Calculations on cubic tungsten silicide WSi2 [Fm-3m, #225] with PBEsol+SOC (remark: doubtful: it includes the strain energy of another functional's geometry) yield a relative energy E_rel (reference: P6222 structure) of 832.8 meV per atom.
With AM05, we obtain for hexagonal GeO2 (remark: doubtful: it includes the strain energy of another functional's geometry) a relative energy E_rel (reference: P6222 structure) of -59.89 meV per atom.
Calculations on tetragonal SiO2 [I41/amd, #141] with DFT (PBEsol) (remark: doubtful) yield a relative energy E_rel (reference: P6222 structure) of 119.6 meV per atom.
Calculations on TiO2 [P3121] with DFT (PBE) yield a relative energy E_rel (reference: P6222 structure) of 0.02 meV per atom.
Calculations on alpha-quartz-type CO2 with DFT (PBEsol) yield a relative energy E_rel (reference: P6222 structure) of -153.8 meV per atom.
Calculations on cubic tantalum silicide TaSi2 [Fm-3m, #225] with DFT (PBEsol) yield a relative energy E_rel (reference: P6222 structure) of 979.8 meV per atom.